Formula  Space group  Case  Theory  Remark  Result
ditantalum nitride (Ta₂N)  No. 162  tungsten diffusing by the vacancy mechanism, on Ta's site, paired with a vacancy of Ta, rich limits set by the pure elements or spontaneous vacancies, ignoring other compounds  optB86b-vdW on r2SCAN geometries  the same calculation in r2SCAN missed its lab check; diffusion in real samples may be far faster  activation energy of diffusion with equilibrium vacancies, Ta-rich 6.11 eV; activation energy of diffusion with equilibrium vacancies, N-rich 4.56 eV
nickel monosilicide (NiSi)  No. 62  molybdenum diffusing by the vacancy mechanism, on Ni's site, paired with a vacancy of Ni, axes b < a < c, rich limits set by the pure elements or spontaneous vacancies, ignoring other compounds  r²SCAN  this method missed its lab check; diffusion in real samples may be far faster  activation energy of diffusion with equilibrium vacancies, Ni-rich 3.97 eV; activation energy of diffusion with equilibrium vacancies, Si-rich 3.02 eV
tantalum carbide (TaC)  No. 225  silicon diffusing by the vacancy mechanism, on Ta's site, paired with a vacancy of Ta, rich limits set by the pure elements or spontaneous vacancies, ignoring other compounds  RPBE on r2SCAN geometries  the same calculation in r2SCAN missed its lab check; a saddle isn't fully relaxed; diffusion in real samples may be far faster  activation energy of diffusion with equilibrium vacancies, Ta-rich 6.58 eV; activation energy of diffusion with equilibrium vacancies, C-rich 6.16 eV
nickel monoaluminide (NiAl)  No. 221  rhodium diffusing by the vacancy mechanism, on Al's site, paired with a vacancy of Al, rich limits set by the pure elements or spontaneous vacancies, ignoring other compounds  optB86b-vdW on r2SCAN geometries  the same calculation in r2SCAN missed its lab check; a lower, disordered structure isn't counted; an upper bound; diffusion in real samples may be far faster  activation energy of diffusion with equilibrium vacancies, Ni-rich 2.58 eV; activation energy of diffusion with equilibrium vacancies, Al-rich 3.64 eV